First-principles data

At the DFT (r2SCAN) level, Be2(BO3)(OH) [Pbca] shows a formation energy from the elements of -2.54 eV atom⁻¹. According to DFT (r2SCAN), monoclinic Y3ONS2 [C2/m] has a formation energy from the elements of -2.69 eV atom⁻¹. According to DFT (r2SCAN), rhombohedral CaTi2O2N2 [R-3m] has a formation energy from the elements of -2.52 eV atom⁻¹. According to DFT (r2SCAN), hexagonal titanium molybdenum zinc carbide (TiMo2ZnC2) [P63/mmc] has a formation energy from the elements of -0.42 eV atom⁻¹. At the DFT (r2SCAN) level, C15 Laves phase BaPd2 shows a formation energy from the elements of -0.65 eV atom⁻¹. According to DFT (r2SCAN), trigonal magnesium tin antimonide (MgSn2Sb3) [P-3m1] has a formation energy from the elements of -0.05 eV atom⁻¹. At the DFT (r2SCAN) level, B-phase VO2 shows a formation energy from the elements of -2.64 eV atom⁻¹. When VO2 (P21/c) is measured, the formation enthalpy is -717.6 kJ/mol (298.15 K). At the DFT (r2SCAN) level, Li2AcAlS4 [Ama2] shows a formation energy from the elements of -1.79 eV atom⁻¹. According to optB86b-vdW, tetragonal tantalum selenide (Ta2Se) [P4/nmm] has a formation energy from the elements of -0.46 eV atom⁻¹. At the HSEsol level, delafossite LaCuO2 [R-3m] shows a formation energy from the elements of -2.46 eV atom⁻¹. At the hybrid DFT (HSE06) level, triclinic Rb3As4OBr2Cl4F7 [P1] shows a formation energy from the elements of -1.79 eV atom⁻¹. At the DFT (r2SCAN) level, orthorhombic samarium iridium oxide (Sm3IrO7) [P212121] shows a formation energy from the elements of -2.87 eV atom⁻¹.